## adsorbate-free Pt(111), surface Pt atom (bonded to 9 Pt, and to 2 C of the adsorbate; 0.1 Å above the adsorbate-free surface's top heavy atom; one of 2 alike) beside intact adsorbed aniline, coverage = 0.94/nm2
r2SCAN ΔSCF on r2SCAN+rVV10 geometries results
remark: its lab check passed, but had no case like this
Pt 4f7/2 binding energy (referenced to the Fermi level, calibrated to one measured line): 71.54 eV
platinum 4f7/2 core-electron binding energy shift (ΔCEBE) from the same level in the substrate: 0.48 eV
initial-state Pt 4f7/2 chemical shift referenced to the substrate signal: 0.18 eV
final-state component of the Pt 4f7/2 CLS (referenced to the substrate line): 0.30 eV